First-principles data

## HfRhPb (No. 216)
r2SCAN results
net magnetization: 0.00 μB/atom

## KCdP (No. 194)
r2SCAN+rVV10 results
incompressibility: 35 GPa

## Ta4Os4Rh (I4/mmm)
PBE results
calculated electronic band gap: 0.00 eV

## VFe2B2 (Pmm2)
r2SCAN results
remark: the magnetic order is undecided
maximum local magnetic moment: 2.78 μB
saturation magnetic polarisation Js: 0.00 T
absolute value of the spin polarization at EF: 0.0 %
min(E_non-FM) − EFM: -2 meV per magnetic atom